First-principles data

When amorphous indium gallium zinc oxide (In:Ga:Zn = 1:1:2 in atomic ratio) with interstitial hydrogen (162-atom sample no. 5) is calculated with HISS + transition-state theory with r2SCAN prefactors (remark: a learned potential made the glass; the activation energy is too high, to judge by measurements), the common logarithm of the pre-exponential diffusion constant D₀ in cm² s⁻¹, charge state +1, 100 to 400 °C is -1.2. We ran DD-PBE0 + transition-state theory with r2SCAN prefactors on H_i in a-Ga-Zn-O (Ga:Zn = 1:2) (156-atom sample no. 5) (remark: a learned potential made the glass; the activation energy is too high, to judge by measurements) and found that its common logarithm of the pre-exponential diffusion constant D₀ in cm² s⁻¹, charge state +1, 100 to 400 °C is -1.9.